First-principles data

With HSE06, we obtain for an isolated sheet of platinum disulphide [P-3m1, no. 164] (number of layers: 3) a calculated smallest direct gap of 1.767 eV.